Calculated properties

H2O adsorbed on a full inhibitor layer of butanal (bound by butanal → C4H7O* + ½ H2; 4.0 per nm²) on clean W(110) (1.48 nm² of surface per supercell) was studied in transition-state theory on optB88-vdW//r2SCAN+rVV10 (remark: r2SCAN+rVV10 missed its lab check on layers' densities and losses), where its k$_{B}$ T² d ln k$_{des}$/dT for molecular desorption at 250 °C equals 0.55 eV, its log10 of the molecular desorption rate constant in s⁻¹ at 150 °C equals 10.7, its log10 of the molecular desorption rate constant in s⁻¹ at 250 °C equals 12.0 and its log10 of the molecular desorption rate constant in s⁻¹ at 350 °C equals 12.8. Within scalar-relativistic r2SCAN, an isolated pair of neutral Zn and Br atoms (lowest electronic state found, the interaction energy over the bare nuclei's repulsion) (remark: not checked against measurements) is found to have a screening function at r = 2 Å of -0.000195 and a screening function at r = 2.2 Å of -0.000293. Within DFT (LDA), wurtzite-type GaN with scandium substituted on 4.17% of the cation sites (zero stress, single Ga$_{46}$Sc$_{2}$N$_{48}$ SQS, homogeneous polarization switching via the nonpolar h-BN-like phase) (remark: not checked against measurements) is found to have a polarization reversal barrier of 445.1 meV per formula unit and an E$_{reversed}$ − E$_{initial}$ (dopants fixed in place) of 0.0 meV per formula unit. a free-standing (001) film of 4 cation layers cut from tetragonal (P42/nmc) Hf0.5Zr0.5O2 (indexed on a 3.6 × 3.6 × 5.2 Å cell, Hf and Zr in alternate planes, bare) was studied in one-shot HSE06 on r2SCAN+rVV10 orbitals and geometries (remark: not checked against measurements), where its bulk energy difference ΔE, parent phase minus monoclinic (P21/c) phase equals 125.5 meV per cation. WHF$_{5}$ → WHF$_{4}$ + F (gas phase) was studied in CCSD(T)//ωB97X-D3(BJ) (remark: not checked against measurements), where its bond cleavage energy at 0 K equals 4.27 eV. Within RPBE-D3//r2SCAN+rVV10, TaCl5 adsorbed on hydroxylated monoclinic HfO2(-111), with 2.3 terminal OH and 2.3 bridging OH per nm² (coverage 0.76 per nm², intact) (remark: not checked against measurements; a bond of the surface opens) is found to have an E$_{slab}$+ads − E$_{slab}$ − E$_{ads}$,free of -2.43 eV. Within hybrid DFT (HSE06), Ge incorporated on the Al sublattice (Ge$_{\mathrm{Al}}$) in Al$_{3}$YN$_{4}$ (Cm) (atomically ordered alloy, substitution at the 2a Wyckoff site, 4 neighbouring N atoms, average site–N distance 1.96 Å) is found to have a nearest-neighbour Ge–N distance, charge state +1 of 1.88 angstrom, an off-center displacement of Ge (charge state +1) of 0.01 angstrom, a nearest-neighbour Ge–N distance, charge state -1 of 1.97 angstrom and an off-center displacement of Ge (charge state -1) of 0.19 angstrom. A vacancy of La in hexagonal La2O3 (P-3m1) (net spin 1 μB at charge 0 and 0 μB at charge -1, in a metastable form at charge 0) was studied in HISS (remark: the same atoms are lower as another defect; the host also self-traps holes; from an extrapolated curve; such barriers missed their lab check, and real ones can be far lower), where its hole capture barrier E$_{b}$ (classical, CCD, initial charge state q = -1) equals 0.00 eV. Within r2SCAN ΔSCF on r2SCAN+rVV10 geometries, a C atom (bonded to 3 H and C; one of 3 alike) of intact adsorbed GaEt3 on bare TiN (100) substrate (adsorbed at an areal density of 0.86/nm²) (remark: not checked against measurements; the hole is probably overscreened in this small cell) is found to have a shift in carbon 1s binding energy from that of C bonded to 3 H and C in triethylgallium (TEG) vapor, once the pre-adsorption surface work function is added of -1.85 eV and a final-state (screening) part of the C 1s shift (relative to C bonded to 3 H and C in gaseous GaEt3, after adding the adsorbate-free surface's work function) of -1.80 eV. Within DFT (r2SCAN), C incorporated on the Si sublattice (C$_{\mathrm{Si}}$) in zinc blende GeSi (F$\bar{4}$3m) (ordered host, defect in charge state 0) is found to have a radial distance R of the 4 nearest Ge atoms from C of 2.10 angstrom and a C–Ge bond-stretching stiffness for each of the 4 Ge atoms closest to C of 5.2 eV/Å². The reaction [C2H3O2]* + Ru(EtCp)(NC4H4) → EtCp* + [C2H3O2]Ru(NC4H4) (Ru(EtCp)(NC4H4) = (ethylcyclopentadienyl)(pyrrolyl)ruthenium) at a full inhibitor layer of acetic acid (bound by AcOH + OH* → C2H3O2* + H2O; 3.4 per nm²) on amorphous SiO2 with 4.1 OH per nm² (1.45 nm² cell, gas at 10 Pa) was studied in transition-state theory on r2SCAN+rVV10 (remark: not checked against measurements; a higher saddle may lie on the way; from a constrained structure, not a true saddle; one patch of a glass that a learned potential made; the by-product is still bonded; the slab has a lower form; with estimated vibrations), where its log10 of the site-normalized net reaction rate in s⁻¹ at 150 °C, with competing channels neglected equals -29.0, its log10 of the site-normalized net reaction rate in s⁻¹ at 250 °C, with competing channels neglected equals -22.9 and its log10 of the site-normalized net reaction rate in s⁻¹ at 350 °C, with competing channels neglected equals -18.9. the aqueous cleavage of the Si-N bond of Si(OH)F2-NHSiH3 (a cluster model of silicon nitride) by H3PO4 (3 further explicit waters, etchant at 1 mol/L, associative path) was studied in ωB97M-V/SMD//B3LYP-D4 (remark: this method missed its lab check; the change with temperature is unreliable; ωB97M-V's Si-N barriers are far below those from measured etch rates), where its ΔG‡ at 80 °C (maximum rise in G from the reactants or any prior minimum) equals 45.7 kJ/mol, its common logarithm of the transition-state theory (TST) rate per bond per second in 1 molar etchant at 80 °C equals 6.1, its ΔG‡ at 160 °C (maximum rise in G from the reactants or any prior minimum) equals 64.7 kJ/mol and its common logarithm of the transition-state theory (TST) rate per bond per second in 1 molar etchant at 160 °C equals 5.2. the gas-phase reaction Al(C2H5)2(CH3O) → Al(C2H5)(CH3O) + C2H5 was studied in ωB97M-V//PBE0-D3(BJ) (remark: not checked against measurements), where its molar reaction enthalpy at 298 K equals 327.1 kJ/mol. O trapped at a vacancy in Pd (Fm-3m) (vacancies in equilibrium, under 1 bar each of H2O and H2, if no compound forms) was studied in PBEsol on rescaled r2SCAN geometries (remark: not checked against measurements; run without spin, though r2SCAN would give the crystal moments), where its common logarithm of the equilibrium O-to-host atom ratio in solid solution at 100 °C equals -50.5, its common logarithm of the equilibrium O-to-host atom ratio in solid solution at 400 °C equals -28.5 and its common logarithm of the equilibrium O-to-host atom ratio in solid solution at 800 °C equals -18.1. C$_{2}$H$_{2}$ on clean Mo(110) (undissociated, 0.89 molecules/nm²) was studied in vdW-DF2 (remark: the same calculation in r2SCAN+rVV10 missed its lab check), where its E$_{slab}$+ads − E$_{slab}$ − E$_{ads}$,free equals -2.95 eV. a free-standing SnO$_{2}$(100) thin film (rutile, P42/mnm, 4 cation layers) (clean surface) was studied in HSE06 on r2SCAN+rVV10 geometries (remark: not checked against measurements; the k-mesh can miss a band edge), where its ionization energy averaged over both surfaces equals 9.16 eV, its E$_{vac}$ − E$_{CBM}$ averaged over both faces equals 6.01 eV and its calculated electronic band gap (counting any surface states) equals 3.15 eV.